| Compound | Symmetry | System | Functional | Remark | Result |
|---|---|---|---|---|---|
| reaction Ir(acac)* → Ir* + acac* on Al/Ir-terminated IrAl(110) | - | acac: acetylacetonate | rev-vdW-DF2 | this method missed its lab check; the saddle is mainly another motion than the bond's breaking | E_a from the adsorbed reactant 1.07 eV |
| monoclinic O2Zr | #14 | point defect Cl_O, charge 0, spin 1/2, on the O site with 3 Zr at a mean 2.09 Å, about C1 symmetry, nucleus: Zr with 7 O at 2.06 to 2.28 Å, 3.12 Å from the atom with the most spin | PBEsol on HSE06 geometries | hardly checked against measurements for such a metal; the orbital term is left out, and may be large; the isotropic part lacks core polarization | ⁹¹Zr dipolar hyperfine term T (A∥ = a_iso + 2T) -6.40 MHz |
| gas-phase dissociation InMe(CF3)⁺ → In(CF3)⁺ + CH3 | - | - | ωB97M-V//ωB97X-D3(BJ) | not checked against measurements | ΔE of dissociation at 0 K 2.30 eV |
| gaseous ZnCp2 | - | name: bis(cyclopentadienyl)zinc | ωB97M-V//ωB97X-D3(BJ) | - | C 2p contribution to the orbital from which the electron is removed in vertical ionisation 98 %; RMS radius of the orbital vacated by vertical ionization 2.0 Å |
| ion-pair production in the gas phase (e + BBr3(CO) → BBr2(CO)⁺ + Br⁻ + e) | - | - | B2GP-PLYP-D3(BJ)//ωB97X-D3(BJ) | not checked against measurements | thermochemical threshold at 0 K 7.26 eV |
| amorphous SiO2 film surface with an areal OH density of 4.1/nm² | - | tris(acetylacetonato)ruthenium adsorbed on a full inhibitor layer of (dimethylamino)trimethylsilane (bound by SiMe3(NMe2) + H* → SiC3H9* + C2H7N; 2.8 per nm²), supercell area of 1.45 nm² | rev-vdW-DF2//r2SCAN+rVV10 | not checked against measurements; crowded by its periodic images; one patch of a glass that a learned potential made; the slab has a lower form | E_ads of the molecule (negative = bound) -0.79 eV |
| Ti5Si3 | P63/mcm | - | hybrid DFT (HSE06) | not checked against measurements; this method has a lower state, which isn't used | S_F, summed over both spins 12.9 Å⁻²; mean Fermi velocity v_F 3.90 ×10⁵ m/s; density of states at the Fermi level 0.323 states/(eV atom) |
| gas-phase reaction SnMe3Et → SnHMe3 + C2H4 | - | - | ωB97M(2)//PBE0-D3(BJ) | not checked against measurements | reaction enthalpy change, ΔH_rxn (298 K) 108.5 kJ mol⁻¹ |
| gaseous GaBr2 | - | - | ωB97M-V//PBE0-D3(BJ) | - | ground-state spin multiplicity 2 |
| individual Ir atom on an uncovered InAs(110) substrate | - | - | r2SCAN+rVV10 | this method missed its lab check on metal adatoms; the adatom is metastable, as it's lower once it enters or rearranges the surface; it lies within the top layers, so is no ordinary adatom | energy change on adsorbing an isolated atom on the surface (negative if bound) -4.914 eV |
| the gas-phase ion-pair formation e⁻ + MoOCl2 → MoOCl⁺ + Cl⁻ + e⁻ | - | - | PBE0-D3(BJ)//ωB97X-D3(BJ) | not checked against measurements | thermochemical threshold at 0 K 9.18 eV |
| C | #227 | point defect Os_C, overall spin moment 0 μB when the defect charge is 0, 1 μB when it is -1 | hybrid DFT (HSE06) | such energies were too low in their lab check | E_opt (vertical), electron photoionization to the conduction band from charge -1 0.56 eV; vertical photoluminescence energy for hole capture at charge -1 4.74 eV |